{"compound": "adsorbate-free W(110)", "system": "C atom (in C2H5N; bonded to 3 H and N) of the adsorbed product of the step NMe2* → MeN=CH2* + H* (earlier: NMe2 is adsorbed alone), coverage 0.88 per nm²", "method": "PBEsol ΔSCF on r2SCAN+rVV10 geometries", "remark": "not checked against measurements; the product may have lower forms", "core-level C 1s binding-energy shift (relative to C bonded to 3 H and N in gaseous HNMe2, after adding the adsorbate-free surface's work function) [eV]": -1.10}
{"compound": "Rh(CH2CHCH2)(CO)2 adsorbed on Si-terminated MnP-type RhSi(011) (axes b < a < c) precovered with 7.6 I per nm²", "system": "1.58 nm² cell", "method": "optB88-vdW//rev-vdW-DF2", "remark": "the same calculation in rev-vdW-DF2 missed its lab check on clean surfaces; an adsorbed state may be short-lived", "adsorption energy (negative if bound) [eV]": -0.76}
{"compound": "vapor-phase conversion of TiHBr3 and BH3 into TiH2Br2 and BH2Br by exchange of ligands", "method": "ωB97X-D3(BJ)", "reaction entropy at 298 K and 1 bar [J/(mol K)]": 23.2, "zero-point contribution to the reaction enthalpy [kJ/mol]": -2.6}
{"compound": "PtAl2", "space_group": "Fm-3m", "system": "O at a vacancy of Pt near Pt on Al's site", "method": "RPBE + defect scattering theory", "remark": "not checked against measurements", "residual resistivity in the dilute limit [μΩ cm per at.%]": 17.1}
{"compound": "polar Pca2₁ phase of Hf0.5Zr0.5O2 with 12.5 cat.% Y and compensating vacancies on 3.12% of O sites", "system": "clamped to the polar phase's (001) plane at -2% biaxial strain, in its own lowest orientation, one quasi-random Hf14Zr14Y4O62 cell", "method": "PBEsol", "remark": "not checked against measurements", "energy relative to the polar Pca21 film [meV per formula unit]": -23.4}
{"compound": "the reaction H2* → 2 H* on Ir(211) precovered with 2.2 (EtCp) per nm²", "system": "1.82 nm² cell", "method": "r2SCAN+rVV10//rev-vdW-DF2", "remark": "not checked against measurements", "reaction energy (each species adsorbed separately) [eV]": -1.43}
{"compound": "[BiBr(H2O)7]2+ in water", "system": "dodecahedral, singlet", "method": "B3LYP-D4/C-PCM with 12 explicit outer waters", "mean bond length from Bi to Br [Å]": 2.952, "mean bond length from Bi to water [Å]": 2.570, "number of hydrogen bonds donated to the outer waters": 13, "number of hydrogen bonds accepted from the outer waters": 8}
{"compound": "Si(100)-(2×1), with one I on each dimer atom", "system": "etch step F(g) → F (on its neighbour Si), with none of the surface's bonds parted (the first reaction of F• near the Si-Si dimer bond of (*Si)2(*SiI)SiI), 1.18 nm² cell", "method": "r2SCAN+rVV10", "remark": "includes the strain of a crowded layer; its electronic state is in doubt", "length of the new Si-F bond in the product [Å]": 1.67}
{"compound": "gallium nitride (GaN)", "system": "defect pair of a Mn-on-Ga substitution and a Sc-on-Ga substitution, charge +2, spin 1, about Cs symmetry, nucleus: Ga with 4 N at 1.92 to 2.04 Å, 3.21 Å from the atom with the most spin, mean of 2 alike", "method": "HSE06", "quadrupole coupling eQVzz/h of ⁶⁹Ga [MHz]": 29.2, "field-gradient asymmetry η": 0.11, "net spin on the atom (in its Voronoi cell) [electrons]": 0.008, "net s spin on the atom (in its PAW sphere) [electrons]": 0.003, "net p spin on the atom (in its PAW sphere) [electrons]": 0.006}
{"compound": "amorphous InGaZnO4", "system": "In atom (neighbours O at 2.06, 2.07, 2.16 and 2.21 Å; H at 1.84 Å; nearest metal In at 3.24 Å; 1.84 Å from the defect) at an O vacancy holding two H (charge 0; as one H on metal and a hydroxyl; the missing O was bonded to 3 In; nearest metals In at 2.0 Å, In at 2.2 Å, In at 2.3 Å, Zn at 3.0 Å and In at 3.2 Å)", "method": "HSE06 on r2SCAN geometries", "remark": "such values missed their lab check, which had only other elements; a learned potential made the glass; includes a lasting rearrangement of the glass; the sign means little, as η is near 1", "quadrupole coupling C_Q of ¹¹⁵In [MHz]": -81, "field-gradient asymmetry η": 0.97}
{"compound": "interstitial O atom in the vicinity of the a-ZrO2/a-SiO2 interface", "system": "0.6 Å into the amorphous ZrO2 from interface 1, bonded to 2 O at charge +2, bonded to 2 Si + 1 Zr at charge -2, Fermi level at the VBM of amorphous ZrO2, against O2 molecules", "method": "HSE06", "remark": "one site in one model; the defect moves or rebonds away from this site; not checked against measurements", "formation energy (charge +1) [eV]": -0.70, "formation energy (charge 0) [eV]": 0.87}
{"compound": "a 3-atom W cluster on bare β-Si3N4(0001)", "system": "lowest form found, unreacted with the surface", "method": "PBEsol", "remark": "the same calculation in r2SCAN+rVV10 missed its lab check; the intact adatom is only metastable; the surface is metastable, as it has a lower form", "binding energy per atom against isolated adatoms (positive if bound) [eV]": 0.19}
{"compound": "Ge(111) whose top-layer Ge atoms each carry one Br", "system": "etch step (*Ge)3GeBr + H2O(g) + H2O(g) → (*Ge)3Ge(OH) + HBr(g) + H2O(g) (H2O replacing Br, with a second H2O as the proton's relay), 1.25 nm² cell", "method": "r2SCAN+rVV10", "zero-point correction to the activation barrier (from the adsorbed state) [eV]": 0.01, "zero-point correction to the transition-state energy (relative to the separated reactants) [eV]": 0.13, "zero-point correction to the co-adsorption energy of both molecules before reaction [eV]": 0.13, "zero-point correction to the reaction energy (from the separated reactants to the separated products) [eV]": -0.08}
{"compound": "trigonal YOF", "system": "Nb-on-Y substitution", "method": "r2SCAN", "distance from the Nb atom to its nearest neighbour, O (charge +2) [Å]": 1.89, "displacement of the Nb atom from the lattice site (charge +2) [Å]": 0.19}
{"compound": "low quartz (SiO2)", "system": "defect pair of a S-on-O substitution and a missing Si atom, charge -1, spin 1/2, about C1 symmetry, nucleus: Si with 4 O at 1.62 to 1.83 Å and 1 S at 2.26 Å, 2.26 Å from the atom with the most spin", "method": "HSE06", "remark": "this charge is never the stable one", "net spin on the atom (in its Voronoi cell) [electrons]": 0.013, "net s spin on the atom (in its PAW sphere) [electrons]": -0.002, "net p spin on the atom (in its PAW sphere) [electrons]": -0.001, "net d spin on the atom (in its PAW sphere) [electrons]": 0.002}
{"compound": "cadmium selenide (CdSe)", "space_group": "F-43m, cubic", "system": "cleavage on the (111) plane, cut between atomic planes 2.65 Å apart, with Cd outermost on one side and Se on the other", "method": "r2SCAN", "remark": "on a k-mesh that may miss the band edges", "calculated band gap (at a rigid opening of 0.15 Å) [eV]": 0.95, "calculated band gap (at a rigid opening of 0.3 Å) [eV]": 0.79, "calculated band gap (at a rigid opening of 0.45 Å) [eV]": 0.58, "calculated band gap (at a rigid opening of 0.6 Å) [eV]": 0.35, "calculated band gap (at a rigid opening of 0.8 Å) [eV]": 0.00, "calculated band gap (at a rigid opening of 1.05 Å) [eV]": 0.00}
{"compound": "α-Al2O3(0001), hydroxylated, 15.3 bridging OH groups/nm²", "system": "reaction O-H* + Sb(NMe2)3 → O-Sb(NMe2)2* + HNMe2 (first ligand exchange), 1.37 nm² cell", "method": "r2SCAN+rVV10", "remark": "this method missed its lab check on barriers; includes a rearrangement after desorption", "overall barrier (largest rise from any state to a later one, desorption included) [eV]": 0.73}
{"compound": "gas-phase reaction Rh(C2H5C5H4)(CO)2 + CH3CH2OH → Rh(CH3CH2O)(CO)2 + C2H5C5H5", "system": "EtCpH: 1-ethylcyclopentadiene", "method": "transition-state theory with Eckart tunneling on r2SCAN-D4//ωB97X-D3(BJ)", "remark": "the same calculation in ωB97M-V missed its lab check on rates", "log10 of the rate constant in cm³ molecule⁻¹ s⁻¹ (100 °C, high-pressure limit)": -28.5, "log10 of the rate constant in cm³ molecule⁻¹ s⁻¹ (200 °C, high-pressure limit)": -24.4, "log10 of the rate constant in cm³ molecule⁻¹ s⁻¹ (300 °C, high-pressure limit)": -22.3, "log10 of the rate constant in cm³ molecule⁻¹ s⁻¹ (400 °C, high-pressure limit)": -21.2}
{"compound": "gas-phase reaction InF3(py) → InF3 + pyridine", "system": "py: pyridine", "method": "a collision-limit estimate on CCSD(T)//PBE0-D3(BJ)", "remark": "not checked against measurements", "log10 of an upper bound on the high-pressure rate constant in s⁻¹ (200 °C)": 0.4, "log10 of an upper bound on the high-pressure rate constant in s⁻¹ (300 °C)": 3.4, "log10 of an upper bound on the high-pressure rate constant in s⁻¹ (400 °C)": 5.5}
{"compound": "gas-phase protolysis Ti(NH2)CpCl2 + NH3 → Ti(NH2)2CpCl + HCl", "method": "ωB97X-D3(BJ)", "transition-state entropy at 298 K and 1 bar (relative to the separated reactants, singlet path, step 2 of 2) [J/(mol K)]": -136.3, "zero-point contribution to the transition-state enthalpy (relative to the separated reactants, singlet path, step 2 of 2) [kJ/mol]": -6.5}
{"compound": "diffusion of the pair of substitutional S and a vacancy on Si sites along the Σ11 (113)[1-10] symmetric tilt grain boundary in fluorite NiSi2", "method": "RPBE", "remark": "not checked against measurements", "migration barrier (along [1-10]) [eV]": 1.53, "migration barrier (along [33-2]) [eV]": 2.44, "migration barrier in the easiest direction minus the bulk's [eV]": 0.16, "migration barrier in the easiest direction minus the bulk's, plus the segregation energy [eV]": -1.16}
{"compound": "otherwise H-covered 3C-SiC(001)-2×1", "system": "reaction PH2* → PH* + H* (decomposition of an adsorbed fragment; the group's H moves to a surface Si atom that is bonded to its site) at the two atoms of one dimer (Si-PH2 and bare Si), 1.52 nm² cell", "method": "RPBE//r2SCAN+rVV10", "remark": "not checked against measurements; the reference surface relaxed to a lower form", "reaction energy [eV]": -0.24}
{"compound": "adsorbate-free Al(111)", "system": "Sn atom (bonded to 2 N, and to Al of the surface) of intact adsorbed Sn(NMe2)4, coverage 0.91 per nm²", "method": "r2SCAN ΔSCF on r2SCAN+rVV10 geometries", "remark": "not checked against measurements; partly dissociated, with a bond stretched by over 18%; at best metastable, as a reacted form is lower", "core-level Sn 3d5/2 binding-energy shift (relative to Sn bonded to 4 N in gaseous Sn(NMe2)4, after adding the adsorbate-free surface's work function) [eV]": -2.06, "initial-state part of the Sn 3d5/2 shift (relative to Sn bonded to 4 N in gaseous Sn(NMe2)4, after adding the adsorbate-free surface's work function) [eV]": 0.42, "final-state (screening) part of the Sn 3d5/2 shift (relative to Sn bonded to 4 N in gaseous Sn(NMe2)4, after adding the adsorbate-free surface's work function) [eV]": -2.48}
{"compound": "monoclinic HfO2(-111) after chlorination, with terminal and bridging Cl densities of 2.3 and 6.9 per nm²", "system": "recoil ejection of O from the surface, kick along the outward normal to the O atom, which has 4 O-Hf bonds to the surface and lies 3.14 Å below the highest atom, 1.31 nm² cell at 0 K", "method": "r2SCAN+rVV10 on r2SCAN geometries", "remark": "not checked against measurements", "frozen-atom removal energy (to take neutral O far away with every atom frozen) [eV]": 9.67}
{"compound": "cubic ZnS (F-43m) doped with Cl on 6.25% of the S sites (1.6×10²¹ cm⁻³)", "system": "periodic array of neutral dopants, at the undoped r2SCAN lattice, no spin-orbit coupling", "method": "TASK on r2SCAN geometries", "remark": "the same calculation in HSE06 missed its lab check", "calculated change in the band gap (undoped host with as many electrons in jellium) [eV]": -0.097}
{"compound": "Si3≡Si• dangling bond near the HfSiO4/Si(001) interface", "system": "0.5 Å into the Si from interface 2, the lower (001) face of Si against HfSiO4, total charge -1, reaction: Si-H + H in a bond of the channel → bare Si + H2", "method": "HSE06", "remark": "one path at one site in one model; the bonds that change differ from those named; this method missed its lab check", "energy of the initial state relative to the neutral dangling bond alone, H2 in the gas and an electron at the conduction edge of Si [eV]": -0.38, "energy of the transition state relative to the neutral dangling bond alone, H2 in the gas and an electron at the conduction edge of Si [eV]": 0.96, "energy of the final state relative to the neutral dangling bond alone, H2 in the gas and an electron at the conduction edge of Si [eV]": -0.04}
{"compound": "w-ZnO:Cd with Cd at 8.33% of cation sites", "system": "(0001) film at +3% biaxial strain, one quasi-random Zn44Cd4O48 cell", "method": "PBEsol", "remark": "not checked against measurements; the gap is narrow, which makes responses unsure", "static permittivity perpendicular to c (at fixed strain)": 11.28, "static permittivity along c (at fixed strain)": 12.22}
{"compound": "intermetallic NbAl3", "space_group": "I4/mmm, tetragonal", "system": "interstitial P diffusion, in the slowest direction, along [001]", "method": "r2SCAN + harmonic transition-state theory", "remark": "not checked against measurements; most of the impurity would be trapped at vacancies, so a measured diffusivity would be lower", "log10 of the diffusivity in m²/s (100 °C)": -17.0, "log10 of the diffusivity in m²/s (400 °C)": -12.0, "log10 of the diffusivity in m²/s (800 °C)": -9.8, "activation energy of diffusion (Arrhenius slope at 400 °C) [eV]": 0.81, "log10 of the diffusion prefactor D0 in m²/s (400 °C)": -5.9}
{"compound": "gallium aluminum phosphide (GaAl3P4)", "space_group": "P-43m, cubic", "system": "Pd interstitial, an ordered alloy", "method": "DD-RSH-CAM", "distance from the Pd atom to its nearest neighbour, Al (charge +1) [Å]": 2.51, "distance from the Pd atom to its nearest neighbour, P (charge 0) [Å]": 2.47}
{"compound": "ZrSi2", "space_group": "Cmcm", "system": "B trapped at a vacancy of Si, the lowest of the inequivalent Si sites, B next to 2 Si, including the vacancy's formation, B taken from B2H6 with release of H2, removed Si referred to the pure element", "method": "r2SCAN+rVV10 on rescaled r2SCAN geometries", "remark": "not checked against measurements", "solution energy (without zero-point energy) [eV]": 0.32, "solution energy (with zero-point energy from r2SCAN) [eV]": -0.04}
{"compound": "amorphous In-Ga-Zn oxide (In:Ga:Zn = 3:1:1)", "system": "O atom (bonded to 2 In and 2 Zn; 2.75 Å from the defect) at interstitial H (charge +1; as a hydroxyl; nearest metals In at 2.5 Å, Ga at 2.6 Å, In at 2.7 Å, In at 2.7 Å and In at 2.7 Å)", "method": "HSE06 on r2SCAN geometries", "remark": "such values missed their lab check; a learned potential made the glass", "quadrupole coupling C_Q of ¹⁷O [MHz]": 3.10}
{"compound": "isolated Pb adatom on single-layer hexagonal BN", "method": "rev-vdW-DF2", "remark": "the same calculation in r2SCAN+rVV10 missed its lab check on barriers; the search for paths was incomplete; a saddle lies slightly off the traced path", "hopping diffusion barrier in the easiest direction [eV]": 0.165}